* Ru (P63/mmc), cleavage through a sheet of Sn on Ru sites in the (0001) plane, 3.95 Sn per nm² or 1 per 4 primitive cells of the plane, neutral cell, cut between atomic planes 2.13 Å apart: PBEsol on rescaled r2SCAN geometries (remark: the same calculation in r2SCAN missed its lab check; may be of another magnetic state) change in the relaxed work of separation per Sn atom (its segregation energy from the crystal to the new surface, negative if it embrittles) -2.33 eV, relative change in the relaxed work of separation (from the pure crystal's) -24.3 %
* CoSi2 (Fm-3m, cubic), (111) cleavage with Sn replacing Si atoms at the fracture plane, fluorite-type structure, 2.05 Sn per nm² or 1 per 4 primitive cells of the plane, neutral cell, cut between atomic planes 1.53 Å apart, with Si outermost on both sides: r2SCAN+rVV10 on r2SCAN geometries (remark: not checked against measurements) change in the relaxed work of separation per Sn atom (its segregation energy from the crystal to the new surface, negative if it embrittles) -1.81 eV, relative change in the relaxed work of separation (from the pure crystal's) -15.4 %, relaxed work of separation (both faces together) 3.25 J/m²